## amorphous In-Ga-Zn oxide (In:Ga:Zn = 3:2:1), O atom (bonded to 2 In, 1 Ga and 1 Zn; to 2 In and 1 Ga without the defect; 3.16 Å from the defect) at an O vacancy (charge 0; the missing O was bonded to 2 In, 1 Ga and 1 Zn; nearest metals Zn at 1.7 Å, Ga at 1.7 Å, In at 2.6 Å, In at 3.0 Å and In at 3.7 Å)
r2SCAN results
remark: such values missed their lab check; a learned potential made the glass
C_Q(¹⁷O): 4.24 MHz
asymmetry parameter of the nuclear quadrupole interaction: 0.24

## fluorinated β-Ga2O3 (010) surface with an F coverage of 11.6 nm⁻², reaction GaH* + 2 F* → Ga vacancy + GaHF2(g) at a top Ga atom (originally bonded to 3 F and 2 O), A = 1.37 nm² per surface cell
HSE06-D3(BJ)//r²SCAN+rVV10 results
remark: not checked against measurements; a state may be metastable; the surface is metastable, as it has a lower form
desorption energy of the volatile etch product: 4.05 eV

## bare Ru(0001) slab, reaction [C4H10O3P]H* + Hf(NMe2)4 → [C4H10O3P]Hf(NMe2)3* + HNMe2 (Hf(NMe2)4 = tetrakis(dimethylamido)hafnium) at a full inhibitor layer of butylphosphonic acid (bound by BuPO3H2 → PC4H10O3* + ½ H2; 5.7 per nm²), 1.57 nm² slab cell, gas phase at 10 Pa
transition-state theory on rev-vdW-DF2//r²SCAN+rVV10 results
remark: not checked against measurements; a lower path may exist; from a constrained structure, not a true saddle; the reference layer relaxed to a lower form; with estimated vibrations
Arrhenius parameter Ea for the rate constant from the adsorbed state at 250 °C: 5.84 eV
log10 k_fwd (k_fwd in s⁻¹, adsorbed reactant) at 250 °C: -47.6
lg of the reactive collision probability at the surface at 250 °C: -61.4

## alpha-quartz SiO2 in P3221, F on O's site next to Sn on Si's site, charge 0, spin 1/2, about C1 symmetry, nucleus: Sn with 3 O at 1.93 to 1.97 Å, part of the defect and with the most spin
HSE06 results
spin-up minus spin-down electron count in the atom's Voronoi cell: 0.502 electrons
atomic s spin population ρs (PAW sphere): 0.320 electrons
net p-electron spin within the atom's projector augmented-wave sphere: 0.145 electrons
Nd↑ − Nd↓ in the atom's PAW sphere: 0.006 electrons
f-projected spin magnetization within the atom's PAW sphere: 0.016 electrons

## monoclinic InGaZnO4 in P2/m, interstitial nitrogen atom, Ga and Zn ordered in rows, charge +3, C1 symmetry, local vibrational mode: the 2nd highest of 3 found about its light atoms, mainly a stretch of O-N
RPBE at r²SCAN's lattice results
remark: its lab check passed, but had no case like this; further local modes may be missing
ν_harm: 1144 cm^-1

## hydroxylated (-111) face of monoclinic-phase HfO2 bearing 2.3 terminal and 2.3 bridging OH groups per square nanometer, surface Hf atom (bonded to 6 O, and to F of the adsorbate; 2.0 Å below the adsorbate-free surface's top heavy atom) beside reacted HF (split into F (on Hf) and H (on O)), surface concentration Γ = 0.76 nm⁻²
HSE06 ΔSCF on r²SCAN+rVV10 geometries results
remark: its lab check passed, but had no case like this; other products may be lower; less sure for a transition metal in a compound
Hf 4f7/2 binding energy shift relative to the substrate peak: 0.16 eV

## a shorted capacitor of wurtzite Al0.67Sc0.33N (0001) between Al(001) electrodes, 8 cation planes thick, ordered alloy with zigzag chains of the rarer cation, fcc Al strained to fit the film, abrupt single-domain model, at the interface that the polarization points away from
r²SCAN+rVV10 results
remark: not checked against measurements; an electrode reconstructed
density of atomic contacts across the interface between film-side Sc and electrode-side Al: 12.1 per nm²
d_min(Sc_film–Al_electrode): 2.92 angstrom
interatomic distance averaged over Sc(film)···Al(electrode) contacts: 3.10 angstrom

## a-Al2O3/a-InGaZn4O7 stack, added C atom (bonded to 5 Zn at 1.98 to 2.13 Å; 1.9 Å into the amorphous InGaZn4O7 from the interface) at C on O's site with added H (charge 0; spin moment 1 μB; 1.4 Å into the amorphous InGaZn4O7 from the interface) in a stack
HSE06 results
remark: one small model of the interface; includes a wider rearrangement of the stack; a lower structure may be missing
ground-state C partial charge from intrinsic atomic orbitals: -1.82 e

## 180° domain wall on (010) in polar orthorhombic (Pca21) ZrO2, with the tetragonal pattern reversed and the polar layers in register, which is locally Pbca, strained across the polar axis by 0% along a and +1.5% along b
LDA on r²SCAN+rVV10 geometries results
remark: not checked against measurements
domain wall energy: -13.5 mJ/m²
coherent wall-motion barrier per step with O passing through the cation plane: 211.7 mJ/m²

## TiCl3 adsorbed at the Al-terminated γ-TiAl(110) surface
rev-vdW-DF2 results
remark: this method missed its lab check on binding energies
G_ads (harmonic), 10 Pa, 200 °C: -1.39 eV
G_ads (harmonic), 10 Pa, 300 °C: -1.12 eV
G_ads (harmonic), 10 Pa, 400 °C: -0.85 eV

## wurtzite AlN containing 33.3 at.% lutetium relative to total cations, (0001) monodomain film, in-plane biaxial strain +1%, a single quasi-random Al32Lu16N48 configuration
r²SCAN+rVV10 results
remark: not checked against measurements
piezoelectric tensor component e33: 2.43 C/m²
piezoelectric tensor component e31: -0.72 C/m²
piezoelectric tensor component e15: -0.24 C/m²
e31,f: -2.16 C/m²

## Mo(110) slab with a p(2×1) array of O adatoms in threefold-coordinated hollows (½ monolayer), surface O atom (bonded to 3 Mo, and to Si of the adsorbate; 0.3 Å above the adsorbate-free surface's top heavy atom) beside reacted Si(nPr)Cl3 (split into C3H7Cl2Si (on O) and Cl (on Mo)), surface concentration Γ = 0.89 nm⁻²
r²SCAN+rVV10 results
remark: other products may be lower
shortest O–Mo bond length: 2.17 angstrom
length of the longest oxygen–molybdenum bond: 2.26 angstrom
O–Si bond length to the adsorbate: 1.66 angstrom